First-principles data

RPBE at r²SCAN's lattice predicts that B on Si's site next to a vacancy of O in alpha-quartz SiO2 in P3221 (charge 0, C1 symmetry, local vibrational mode: the highest of 4, mainly a stretch of O-B) (remark: its lab check passed, but had no case like this) has a harmonic wavenumber of 1328 cm-1. PBEsol at r²SCAN's lattice predicts that an interstitial H atom paired with B on a lattice site in Si (charge 0, C3v symmetry, local vibrational mode: the 2nd highest of 3, 2-fold degenerate) has a harmonic wavenumber (64-site cell, one k-point) of 663 cm-1. PBEsol at r²SCAN's lattice predicts that Si on Ga's site next to interstitial H in CuAu-I ordered InGaAs2 in P-4m2 (In and Ga in alternate (001) planes (the real alloy is mostly random), charge 0, Cs symmetry, local vibrational mode: the highest of 5, mainly a stretch of Si-H) has a harmonic wavenumber (64-site cell, one k-point) of 1827 cm-1. DFT-PBEsol predicts that the band of the torsion of CH3 bonded to N (mixed with the torsion of CH3 bonded to C; 2 modes per cell) at the reacting site after the step N-H* + Hf(NEtMe)4 → N-Hf(NEtMe)3* + HNEtMe on β-Si3N4(0001) with 6.0 NH2 and 6.0 NH per nm² (1.5 nm² cell) (remark: such values missed their lab check in r2SCAN+rVV10; the product may have lower forms; less sure, as it couples to atoms that were held) has a harmonic wavenumber (intensity-weighted mean) of 308 cm-1. HSE06 at r²SCAN's lattice gives a N-for-O substitution in alpha-Al2O3 (charge -1, C2 symmetry, local vibrational mode: the only one) (remark: its lab check passed, but had no case like this) a harmonic wavenumber of 948 cm-1. ωB97X-D3(BJ) gives gaseous SbF2Cl⁻ (doublet, anion of: chlorodifluoroantimony) a harmonic wavenumber (mode 1 of 6 in ascending order) of 59 cm-1, a harmonic wavenumber (mode 2 of 6 in ascending order) of 110 cm-1, a harmonic wavenumber (mode 3 of 6 in ascending order) of 215 cm-1, a harmonic wavenumber (mode 4 of 6 in ascending order) of 233 cm-1, a harmonic wavenumber (mode 5 of 6 in ascending order) of 451 cm-1 and a harmonic wavenumber (mode 6 of 6 in ascending order) of 581 cm-1. RPBE at r²SCAN's lattice gives Si on Zr's site in monoclinic ZrO2 in P21/c (charge 0, C1 symmetry, local vibrational mode: the highest of 3, mainly a stretch of O-Si) (remark: its lab check passed, but had no case like this; the structure may be metastable in r2SCAN) a harmonic wavenumber of 859 cm-1. ωB97X-D3(BJ) predicts that gaseous TiBr3 (name: titanium tribromide) has a harmonic wavenumber (mode 1 of 6 in ascending order) of 64 cm-1, a harmonic wavenumber (mode 2 of 6 in ascending order) of 64 cm-1, a harmonic wavenumber (mode 3 of 6 in ascending order) of 72 cm-1, a harmonic wavenumber (mode 4 of 6 in ascending order) of 232 cm-1, a harmonic wavenumber (mode 5 of 6 in ascending order) of 415 cm-1 and a harmonic wavenumber (mode 6 of 6 in ascending order) of 415 cm-1. rev-vdW-DF2 predicts that the band of the symmetric Si-C stretch of CH3 bonded to Si (one mode per cell) at the reacting site after the step Si-H* + SiMe3(NMe2) → Si-SiMe3* + HNMe2 on 4H-SiC(0001), with one H on each top Si atom (1.0 nm² cell) (remark: the product may have lower forms) has a harmonic wavenumber of 621 cm-1. rev-vdW-DF2 gives the band of the scissor of AsH2 bonded to Ge (one mode per cell) at the reacting site after the step AsH3(g) → AsH2* + H* (at two bonded surface atoms (bare Ge and bare Ge)) on Ge(110) with adsorbed H covering the rest of the surface (computational cell 1.4 nm² in area) (remark: the product may have lower forms) a harmonic wavenumber of 941 cm-1. DFT-r2SCAN predicts that an interstitial B atom in monoclinic HfO2 (charge -1, C1 symmetry, local vibrational mode: the only one, mainly a stretch of O-B) (remark: its lab check passed, but had no case like this) has a harmonic wavenumber of 1082 cm-1, a harmonic wavenumber (¹⁰B in place of ¹¹B at the defect's B) of 1115 cm-1 and a harmonic wavenumber (¹⁸O in place of ¹⁶O at an O 1.40 Å from the defect's B) of 1060 cm-1.